Simulation summary

a-SiO2 surface, OH coverage 4.1 nm⁻², etch step (*O)3SiF + HF(g) + HF(g) → (*O)2SiF2 + *OH + HF(g) (HF breaking the Si-O back bond, with a second HF as the proton's relay), at a site where one Si atom starts bonded to F at 1.59, O at 1.60, O at 1.62, O at 1.63 Å, 1.45 nm² cell / rev-vdW-DF2//r2SCAN+rVV10 (remark: not checked against measurements; one patch of a glass that a learned potential made; one site of one small amorphous model; the reference surface relaxed to a lower form; the surface is metastable, as it has a lower form) / E_coads of both molecules before reaction (negative if bound): -1.17 eV / energy of the separated products relative to the separated reactants: -1.02 eV / most favorable ΔEr among the sites examined, with reactants and products both at infinite separation: -1.52 eV / energy of reaction from the isolated reactants to the adsorbed products, without desorption: -1.45 eV